Computed values

| Crystal | Case | Theory | Remark | ¹¹⁵In quadrupole coupling C_Q (eQV_zz/h) [MHz] |
|---|---|---|---|---|
| a-InGaZnO4 model prepared by cooling at 270 K/ps | In atom (bonded to 6 O at 2.11 to 2.45 Å), quenched, defect-free, sample ID 8 | HSE06 on r2SCAN geometries | such values missed their lab check, which had only other elements; a learned potential made the glass | -232 |